Simulation summary

Q: What does PET-OMat-S (machine-learned potential) give for ZrRuTe in F-43m (+1.6% uniaxial strain along [111])?
A: The E_strain is 3.168 meV atom⁻¹ and the longitudinal stress in uniaxial tension (+) or compression (−) is 2.985 GPa.

Q: What does rVV10 give for monoclinic HfPt₂S₂Se₄ in C2/m, monoclinic?
A: The mean atomic volume is 23 Å³ per atom.

Q: What does r²SCAN give for orthorhombic LaScC in Pmmn, orthorhombic?
A: The D(E) averaged from about 0.2 eV below to about 0.2 eV above EF is 0.857 states/eV per atom and the direction-averaged ρλ is 31.81 10⁻¹⁶ Ω m².

Task: estimate the PET-MAD-S 1.6 (machine-learned potential) result for B5P2AsSb2 in R3m.
Answer: mean atomic volume 15 Å³ per atom